With hybrid DFT (HSE06), we obtain for CdBeO2 in No. 122 a calculated min. direct gap of 3.00 eV and a calculated SOC-corrected band gap of 2.91 eV.
With DFT (r2SCAN), we obtain for Bi2TeO5 in No. 14 a Pugh's ratio B/G of 1.71, a longitudinal sound velocity of 2.94 km s⁻¹, a transverse sound velocity of 1.68 km s⁻¹, an average speed of sound of 1.87 km s⁻¹, a Debye temperature of 217 K and a minimum lattice contribution to the thermal conductivity of 0.54 W/mK.
Calculations on Ba2InTaS6 in No. 14 with r2SCAN+rVV10 yield a Pugh's ratio B/G of 2.63, a longitudinal sound velocity of 4.62 km s⁻¹, a transverse sound velocity of 2.32 km s⁻¹, an average speed of sound of 2.60 km s⁻¹, a Debye temperature of 268 K and a minimum lattice contribution to the thermal conductivity of 0.62 W/mK.
With DFT (r2SCAN), we obtain for Mg6Pd5Zn in No. 71 (remark: metallic, and in good metals electrons carry most of the heat) a Pugh's ratio B/G of 2.85, a longitudinal sound velocity of 4.64 km s⁻¹, a transverse sound velocity of 2.27 km s⁻¹, an average speed of sound of 2.55 km s⁻¹, a Debye temperature of 302 K and a minimum lattice contribution to the thermal conductivity of 0.81 W/mK.
Calculations on Ba4Ir3O10 in P21/c with hybrid DFT (HSE06) yield a mh* in the heaviest direction of 39 m0, an effective hole mass for density of states calculations of 2.1 m0 and an effective valence band density of states (300 K) of 7.9e+19 per cm³.
Calculations on Pd2SbTe2 in No. 12 with DFT (r2SCAN) yield a plasma frequency ωp of 5.64 eV, an rms band velocity at the Fermi level of 7.66 ×10⁵ m/s, a ρ0 × λ of 12.6 ×10⁻¹⁶ Ω m², a lowest free-carrier plasma energy of 4.02 eV, an ωp,max of 6.57 eV and a figure of merit ρλ along the optimal transport axis of 9.53 ×10⁻¹⁶ Ω m².
Calculations on FeV3O8 in No. 8 with r2SCAN+U yield an enthalpy of formation of -2.2 eV/atom.
With r2SCAN+rVV10, we obtain for RbNdIn2I6 in No. 146 a valence-band hole effective mass within the ab plane of 0.74 m0 and a m*h,∥c of 1.1 m0.